Computed values

Calculations on a Sn atom occupying a Ga lattice site (Sn$_\text{Ga}$) in Th$_2$GaH$_4$ (I4/mcm) (substituted fraction x = 1/6) with DFT-PBEsol yield a substitution energy of -0.35 eV.